Computed values

Within r2SCAN, orthorhombic Sn3Rh4Ca2 [Cmce] is found to have a states at the Fermi level per eV per atom of its element (Ca 3d) of 0.18, a states at the Fermi level per eV per atom of its element (Rh 4d) of 0.43, a states at the Fermi level per eV per atom of its element (Sn 5s) of 0.054 and a states at the Fermi level per eV per atom of its element (Sn 5p) of 0.31. Within r2SCAN+rVV10, trigonal La3As2Te [P-3m1] is found to have a states at Fermi level with spin-orbit coupling of 0.28 per eV per atom. monoclinic Ga2AuAg2 [C2/c] was studied in r2SCAN, where its width of hyperbolic range equals 0.00 eV and its mean interband ε2 from 800 to 2500 nm equals 55. rhombohedral Zn3CuMg2 [R-3m] was studied in r2SCAN (remark: metallic, and in good metals electrons carry most of the heat), where its bulk over shear modulus equals 1.47, its longitudinal sound speed equals 5.40 km/s, its transverse sound speed equals 3.23 km/s, its mean sound speed equals 3.57 km/s, its Debye temperature equals 428 K and its minimum lattice thermal conductivity equals 1.1 W/(m K). tetragonal Ag4Mg3Y [P4/mmm] was studied in r2SCAN, where its field gradient Vzz (Y) equals -1.35 ×10²¹ V/m², its field gradient's asymmetry (Y) equals 0.00, its field gradient Vzz (Ag) equals 0.73 ×10²¹ V/m² and its field gradient's asymmetry (Ag) equals 0.28. Within r2SCAN+rVV10, trigonal SnGe2Se3 [P3m1] is found to have a bulk modulus of 38 GPa. Within r2SCAN, orthorhombic Ru2NbY2 [Immm] is found to have an electrons per atom (filled shells, Y 4d) of 1.9, a band centre from the Fermi level (filled shells, Y 4d) of -1.96 eV, an electrons per atom (filled shells, Nb 4d) of 4.1, a band centre from the Fermi level (filled shells, Nb 4d) of -2.32 eV, an electrons per atom (filled shells, Ru 4d) of 7.4 and a band centre from the Fermi level (filled shells, Ru 4d) of -2.37 eV. triclinic C24H22Cl2CoN6O2 [P-1] was studied in r2SCAN+rVV10, where its site moments (Co) equals 2.58 μB and its site moments (Cl) equals 0.05 μB. tetragonal FeMnCr [I4mm] was studied in r2SCAN, where its volume equals 13 Å³ per atom. tetragonal ZnEu2N2 [I4/mmm] was studied in r2SCAN, where its net moment equals 2.8 μB per atom. monoclinic Mg2Rb2O3 [P2_1/c] was studied in r2SCAN, where its mean Bader basin volume (Rb) equals 22.7 Å³, its mean Bader basin volume (Mg) equals 5.4 Å³ and its mean Bader basin volume (O) equals 18.7 Å³. Within r2SCAN, orthorhombic CoFeMn2P2 [Pmc2_1] is found to have a nearest neighbours (Co–P) of 2.18 Å, a nearest neighbours (Fe–P) of 2.21 Å and a nearest neighbours (Mn–P) of 2.49 Å.